Calculated properties

Task: estimate the DFT-r2SCAN result for orthorhombic Pt2NiCu9 (space group Cmmm, No. 65) ((001) plane strained biaxially by +3%).
Answer: maximum first-shell bond length around copper 2.765 angstrom and perpendicular strain ε⊥ along the (001) normal -4.753 %

Task: estimate the DFT-r2SCAN result for orthorhombic La2CuN3 (space group Immm, No. 71).
Answer: maximum first-shell bond length around copper 1.984 angstrom

Q: What does DFT-r2SCAN give for monoclinic Ru6CuRhAl16 (space group C2/m, No. 12) ((001) plane strained biaxially by +2%)?
A: The maximum first-shell bond length around copper is 3.236 angstrom and the perpendicular strain ε⊥ along the (001) normal is -1.749 %.

Q: What does DFT-PBEsol give for orthorhombic Ir3Fe3Cu2 (space group Cmmm, No. 65) ((001) plane strained biaxially by -3.6%)?
A: The maximum first-shell bond length around copper is 2.653 angstrom and the perpendicular strain ε⊥ along the (001) normal is 4.061 %.

Q: What does DFT-PBEsol give for monoclinic ReAu3Cu (space group C2/c, No. 15) ((100) plane strained biaxially by -2%)?
A: The maximum first-shell bond length around copper is 3.051 angstrom and the perpendicular strain ε⊥ along the (100) normal is 2.180 %.

Q: What does DFT-r2SCAN give for CuC2N3 (space group Pnma) (+2% biaxial strain in the (001) plane)?
A: The maximum first-shell bond length around copper is 1.809 angstrom.

Q: What does DFT-r2SCAN give for monoclinic Ca3RhCu (space group P2_1/m, No. 11) ((100) plane strained biaxially by +0.8%)?
A: The maximum first-shell bond length around copper is 2.343 angstrom and the perpendicular strain ε⊥ along the (100) normal is -0.836 %.

Q: What does DFT-r2SCAN give for Ca2Au2Cu3 (space group C2/m) (-2.4% uniaxial strain along [001])?
A: The maximum first-shell bond length around copper is 3.238 angstrom and the average lateral strain is 0.818 %.